Q: What does MS0 give for tetragonal GeHg₂Se₄ [I-42m, #121]?
A: The median energy of the optical transitions is 3.750 eV.

Task: estimate the r²SCAN result for tetragonal AsAu₂LaSb [P4/nmm, #129] (cell parameters taken from LaPd₂SbAs).
Answer: mean distance to the nearest neighbour 2.731 Å and mean distance from the Au site to its first shell of neighbours 2.612 Å

Q: What does HSE give for monoclinic N₆Zn [C2, #5] (-2% biaxial strain parallel to (001))?
A: The calculated smallest direct gap is 5.061 eV, the hole mass (harmonic mean over directions) is 1.688 m_e, the energy relative to the unstrained cell is 2.378 meV/atom and the mean in-plane stress, positive in tension is -0.912 GPa.

Q: What does HSE06+D3(BJ) give for monoclinic Br₂C₄F₆Te [C2/c, #15]?
A: The calculated smallest direct gap is 3.645 eV and the hole mass (harmonic mean over directions) is 2.034 m_e.

Task: estimate the GGA-PBEsol result for orthorhombic Si₇Y₃ [Cmmm, #65].
Answer: density of states within about 0.2 eV of the Fermi level 0.332 states/eV per atom

Task: estimate the DFT-LDA result for tetragonal Fe₃Ta₂Zr [P4/mmm, #123] (spin polarization neglected).
Answer: density of states within about 0.4 eV of the Fermi level 1.110 states/eV per atom

Q: What does MACE-MPA-0 (machine-learned potential) give for Ta6AlGaP [P-6]?
A: The volume is 16 Å³ per atom.

Q: What does PET-MAD-S 1.6 (machine-learned potential) give for monoclinic ordered SnZnSe₀.₅Te₁.₅ [Cm, #8]?
A: The volume is 28 Å³ per atom.

Q: What does PET-MAD-S 1.6 (machine-learned potential) give for BaSrO4 [C2/m] (at 12 GPa)?
A: The volume is 14 Å³ per atom.

Task: estimate the rVV10 result for monoclinic C₆H₁₂ [P2₁/c, #14] (under 2 GPa).
Answer: electron effective mass 1.42 electron masses

Task: estimate the PET-OMAD-S (machine-learned potential) result for rhombohedral BaCa₂CdSnZn₂ [R3m, #160].
Answer: shear modulus (Hill average) 17.18 GPa, Young's modulus (Hill average) 43.45 GPa, elastic constant C11 67.27 GPa, elastic constant C12 21.66 GPa, elastic constant C13 20.83 GPa and elastic constant C33 32.89 GPa

Q: What does SevenNet-0+D3(BJ) (machine-learned potential) give for Mg2Zn3Se5 [Imm2]?
A: The shear modulus (Hill average) is 19.70 GPa, the Young's modulus (Hill average) is 52.98 GPa, the Poisson's ratio (Hill average) is 0.345, the longitudinal speed of sound in a polycrystal is 4.334 km/s, the transverse speed of sound in a polycrystal is 2.109 km/s and the elastic Debye temperature is 244.6 K.

Q: What does PET-OMat-S (machine-learned potential) give for hexagonal AlNdZn [P-62m, #189] (remark: without LO-TO splitting)?
A: The highest zone-center phonon is 232 cm⁻¹.

Task: estimate the N12 result for tetragonal Al₃Ni₂ [I4/mmm, #139] (uniaxial ε_[100] = +2.4%, ε⊥ = 0).
Answer: density of states within about 0.2 eV of the Fermi level 0.257 states/eV per atom, energy relative to the unstrained cell 4.908 meV/atom and uniaxial stress, positive in tension 5.469 GPa

Q: What does PBEsol+DMFT give for Y2Ni2O7 [Fd-3m]?
A: The largest lasting moment of a d shell in the paramagnet is 0.038 μB and the largest instantaneous moment of a d shell is 1.206 μB.

Q: What does PET-OMat-S (machine-learned potential) give for tetragonal Fe₃Ir₄Si [I4/mmm, #139] (remark: not the ground state)?
A: The lowest optical phonon at the zone centre (negative if imaginary) is 58.70 cm⁻¹.